[r²SCAN+rVV10] K₃SiPo₃ (C2/m): volume = 38.8 Å³ per atom
[r2SCAN meta-GGA] ordered Sc₂In₀.₅Al₀.₅ (P6̄m2): volume = 22.2 Å³ per atom
[r2SCAN meta-GGA] Ba₃AgBiO₆ (R3̄c): volume = 17.5 Å³ per atom
[r2SCAN meta-GGA] Cu3GeF8 (C222): volume = 13.5 Å³ per atom